{"compound": "Ta2WMo2Si3", "space_group": "C2/c", "system": "Hf substituting for Ta, 1 in 8", "method": "r2SCAN+SOC", "remark": "doubtful: it includes the strain energy of another functional's geometry", "substitution energy [eV]": -0.21}
{"compound": "BiAlTe3", "space_group": "P2_1/m", "method": "r2SCAN", "hole mass (harmonic mean over directions) [m_e]": 0.636}
{"compound": "Ti2MoSb", "space_group": "P4/mmm", "system": "(110) surface, 4.8 Å film", "method": "optB88-vdW", "remark": "doubtful: it includes the strain energy of another functional's geometry", "surface energy [J/m2]": 1.15}
{"compound": "MnNiSTe", "space_group": "R3m", "system": "freestanding sheet, 1L", "method": "r2SCAN+rVV10", "remark": "doubtful", "calculated band gap [eV]": 0.00}
{"compound": "1T-SiTe2", "system": "Cl on the Te site (ClTe), 1 of 18 replaced", "method": "r2SCAN+D3(BJ)", "density of states within about 0.4 eV of the Fermi level [states/eV per atom]": 0.326}
{"compound": "Hf2CoN2", "space_group": "I4/mmm", "system": "(001) surface plane, slab thickness = 5.8 Å", "method": "r2SCAN", "remark": "doubtful: the cells may be in different spin or electronic states, so their differences needn't come from the stated change", "surface energy [J/m2]": 1.35}
{"compound": "La2Cu3Ge", "space_group": "Fmmm", "system": "neutral missing Cu atom (VCu) (site 2 of 2), supercell of 36 atoms", "method": "PBEsol", "density of states within about 0.4 eV of the Fermi level [states/eV per atom]": 0.710}
{"compound": "L21 MnFe2Si", "system": "Au on the Fe site (AuFe), 1 of 16 replaced", "method": "r2SCAN", "remark": "doubtful: it includes the strain energy of another functional's geometry", "substitution energy [eV]": 1.22}
{"compound": "TiTaAlC", "space_group": "P-6m2", "method": "r2SCAN+SOC", "density of states within about 0.4 eV of the Fermi level [states/eV per atom]": 0.320}
{"compound": "beta-Co2As2O7", "space_group": "C2/m", "system": "(110) surface, 5.0 Å film", "method": "r2SCAN", "electron affinity [eV]": 4.97}
{"compound": "KFeCl4", "space_group": "P2_1/c", "system": "(001) surface plane, slab thickness = 9.7 Å", "method": "HSE06", "ionization potential [eV]": 8.55}
{"compound": "ordered Ga0.875Al0.125Sb", "space_group": "Amm2", "system": "Zn on the Ga site (ZnGa) (site 3 of 4), 1 of 14 replaced", "method": "PET-MAD-S 1.6 (machine-learned potential)", "substitution energy [eV]": 0.21}
{"compound": "FrNa2Cu3P2", "space_group": "R-3m", "method": "PET-MAD-S 1.6 (machine-learned potential)", "bulk modulus [GPa]": 31}
{"compound": "Ir2Pt", "space_group": "Cmcm", "method": "PBEsol", "formation energy [eV/atom]": 0.07}
{"compound": "HfNb2N", "space_group": "P4/nmm", "system": "(101) surface plane, slab thickness = 9.3 Å", "method": "HSE06", "density of states within about 0.2 eV of the Fermi level [states/eV per atom]": 0.622}
{"compound": "NbCr2Se6", "system": "neutral Nb-on-Cr antisite (NbCr) in a sheet, supercell of 27 atoms", "method": "PBEsol", "remark": "doubtful", "net spin moment of the cell [μB]": 11.9}
{"compound": "MnN", "space_group": "I4/mmm", "system": "P on the N site (PN), 1 of 16 replaced", "method": "HISS", "remark": "doubtful", "net spin moment of the cell [μB]": 0.678}
{"compound": "Nb3In", "space_group": "P4/mmm", "method": "r2SCAN", "density of states within about 0.4 eV of the Fermi level [states/eV per atom]": 0.612, "shear modulus (Hill average) [GPa]": 61.75, "Young's modulus (Hill average) [GPa]": 162.8, "elastic constant C11 [GPa]": 232.8, "elastic constant C12 [GPa]": 125.8, "elastic constant C13 [GPa]": 110.6}
{"compound": "TiNb3S8", "space_group": "P-3m1", "method": "rev-vdW-DF2", "formation energy [eV/atom]": -1.26}
{"compound": "B2 TiRu", "system": "La on the Ti site (LaTi), 6.25% La-doped", "method": "r2SCAN", "lattice constant a [Å]": 3.098, "mean distance from the doped site to its 8 nearest neighbours [Å]": 2.797, "change in volume per atom [%]": 3.129}
{"compound": "Ti2WMoC3", "space_group": "P1", "system": "Nb on the Mo site (NbMo), 1 of 4 replaced", "method": "PET-OMAD-S (machine-learned potential)", "substitution energy [eV]": -0.58}
{"compound": "MgScGa", "space_group": "F-43m", "system": "(110) surface plane, slab thickness = 6.8 Å", "method": "HSE06", "calculated band gap [eV]": 0.18}
{"compound": "CaPd4In2", "space_group": "P4_2/mnm", "method": "PBEsol", "volume [Å³/atom]": 18.9}
{"compound": "Ti5Ga11", "space_group": "P4mm", "method": "r2SCAN+D3(BJ)", "remark": "doubtful: it includes the strain energy of another functional's geometry", "formation energy [eV/atom]": -0.46}